## Ti2MoGa (Cmcm)
r²SCAN results
degree of current spin polarization (negative when minority-spin dominated): 0.0 %

## CoLiAs (P4/nmm)
r²SCAN+rVV10 results
cell volume per atom: 13.8 A^3/atom

## ThSn2 (Cmcm), element: Sn
PBEsol, harmonic results
lowest zone-centre optic phonon wavenumber calculated with PBEsol (negative when imaginary): 65 cm^-1
highest zone-centre vibrational frequency in PBEsol neglecting LO–TO splitting: 158 cm^-1
min ωph(q) over cell-doubling q (PBEsol, < 0 if imaginary): 40 cm^-1
PBEsol minimum phonon frequency ω_min (negative if imaginary, otherwise set to 0): 0 cm^-1
PBEsol highest phonon frequency ω_max: 159 cm^-1
⟨ωph⟩ from PBEsol: 102 cm^-1

## Ca₃Li₂C₄ (I4/mmm)
r²SCAN results
logarithmic average phonon frequency ω_log in r2SCAN: 24.4 meV
λL (clean limit, r2SCAN): 90 nm
r2SCAN superconducting coherence length in the clean limit: 111 nm
Fermi-surface variation of the superconducting energy gap Δ calculated with r2SCAN: 62 %
electron–phonon coupling constant times mean square phonon energy in r2SCAN: 778 meV²
μ₀H_c(0 K): 26 mT

## Bi₂KSbO₆ (R3)
HSE results
calculated Eg^dir: 4.05 eV

## GaTeI (Pnnm)
r²SCAN+rVV10 results
cell volume per atom: 34.7 A^3/atom

## TcTaHf (I4mm)
anisotropic Eliashberg theory in PBEsol results
superconducting critical temperature Tc (anisotropic Migdal–Eliashberg): 0.0 K

## A-type Pr2O3 (P-3m1)
r²SCAN results
remark: 4f moments left out
magnetization M: 0.00 μB per atom